Simulation summary

| Compound | Space group | System | Theory | Remark | Result |
|---|---|---|---|---|---|
| TiCoSi4 | Amm2 | (010) surface plane, film thickness 5.2 Å | r2SCAN meta-GGA | doubtful: the cell's symmetry or starting geometry may have kept it from a lower structure | extent of the slab's atomic coordinates along the surface normal 3.719 Å |
| CaGaGeH | P3m1 | (11-20) surface plane, film thickness 10.4 Å | r2SCAN meta-GGA | - | extent of the slab's atomic coordinates along the surface normal 10.37 Å; shortest nearest-neighbor distance 1.634 Å |
| antifluorite Li2S | - | (111) surface plane, film thickness 13.1 Å | DFT (PBEsol) | doubtful | extent of the slab's atomic coordinates along the surface normal 11.24 Å; shortest nearest-neighbor distance 2.416 Å |
| Li3Ga2 | R-3m | (0001) surface plane, film thickness 9.2 Å | DFT (PBEsol) | - | extent of the slab's atomic coordinates along the surface normal 7.805 Å |
| B1 KCl | - | (110) surface plane, film thickness 13.5 Å | DFT (PBE) | - | extent of the slab's atomic coordinates along the surface normal 11.21 Å; shortest nearest-neighbor distance 3.074 Å |
| CoNiGeSi | Pmm2 | (110) surface plane, film thickness 8.9 Å | r2SCAN meta-GGA | doubtful: the cells may differ in a second way, such as a distortion that only some of them made, so their differences needn't come from the stated change | extent of the slab's atomic coordinates along the surface normal 7.098 Å |
| SrHBr | P4/nmm | (100) surface plane, film thickness 8.4 Å | r2SCAN meta-GGA | - | extent of the slab's atomic coordinates along the surface normal 6.637 Å; shortest nearest-neighbor distance 2.406 Å |
| t-HfO2 | - | (100) surface plane, film thickness 7.1 Å | DFT (PBEsol) | - | extent of the slab's atomic coordinates along the surface normal 5.613 Å |
| VSnH | P-6m2 | (11-20) surface, 6.5 Å film | DFT (PBEsol) | - | extent of the slab's atomic coordinates along the surface normal 5.185 Å; shortest nearest-neighbor distance 1.682 Å |
| Li2TaNbO6 | R-3 | (11-20) surface plane, film thickness 10.4 Å | DFT (PBE) | - | extent of the slab's atomic coordinates along the surface normal 10.15 Å; shortest nearest-neighbor distance 1.776 Å |
| CaMgH4 | P21/m | (001) surface plane, film thickness 12.0 Å | DFT (PBE) | - | extent of the slab's atomic coordinates along the surface normal 11.14 Å; shortest nearest-neighbor distance 1.881 Å |
| CrCS | Pmn21 | (100) surface plane, film thickness 4.3 Å | DFT (PBEsol) | doubtful: the cell's symmetry or starting geometry may have kept it from a lower structure | extent of the slab's atomic coordinates along the surface normal 3.576 Å |
| H2Cd2O2BrCl | P3m1 | (11-20) surface plane, film thickness 3.7 Å | DFT (PBEsol) | - | extent of the slab's atomic coordinates along the surface normal 2.632 Å; shortest nearest-neighbor distance 0.977 Å |
| LiAlH4 | P-43m | (110) surface plane, film thickness 8.5 Å | DFT (PBEsol) | - | extent of the slab's atomic coordinates along the surface normal 8.266 Å; shortest nearest-neighbor distance 1.606 Å |
| NaSbTe2 | P3m1 | (11-20) surface plane, film thickness 15.6 Å | DFT (PBEsol) | - | extent of the slab's atomic coordinates along the surface normal 14.12 Å |
| dhcp Cu | - | (0001) surface plane, film thickness 6.2 Å | DFT (PBEsol) | - | extent of the slab's atomic coordinates along the surface normal 4.073 Å |
| HAlO2 | Pa-3 | (001) surface plane, film thickness 9.5 Å | DFT (PBEsol) | - | extent of the slab's atomic coordinates along the surface normal 8.567 Å; shortest nearest-neighbor distance 1.009 Å |
| Na | Pm-3n | (001) surface plane, film thickness 10.8 Å | DFT (PBE) | - | extent of the slab's atomic coordinates along the surface normal 10.10 Å |
| fluorite-type LuH2 | Fm-3m | (110) surface plane, film thickness 3.5 Å | DFT (PBE) | - | extent of the slab's atomic coordinates along the surface normal 2.039 Å; shortest nearest-neighbor distance 2.095 Å |
| AlPO4 | P21 | (001) surface plane, film thickness 9.0 Å | DFT (PBE) | doubtful | extent of the slab's atomic coordinates along the surface normal 7.289 Å |
| argutite (GeO2) | - | (001) surface plane, film thickness 4.3 Å | DFT (PBEsol) | - | extent of the slab's atomic coordinates along the surface normal 3.219 Å |
| SrH2 | Fm-3m | (111) surface plane, film thickness 16.9 Å | DFT (PBE) | - | extent of the slab's atomic coordinates along the surface normal 15.15 Å; shortest nearest-neighbor distance 2.502 Å |
| NaLiGaH2 | I4mm | (110) surface, 6.4 Å film | DFT (PBE) | - | extent of the slab's atomic coordinates along the surface normal 4.875 Å; shortest nearest-neighbor distance 1.755 Å |
| hexagonal H4NF | - | (10-10) surface plane, film thickness 11.3 Å | r2SCAN meta-GGA | - | extent of the slab's atomic coordinates along the surface normal 10.74 Å; shortest nearest-neighbor distance 1.013 Å |